First-principles data

## L12 NbRu3 (space group Pm-3m), (111) surface
r²SCAN results
work function φ: 4.7 eV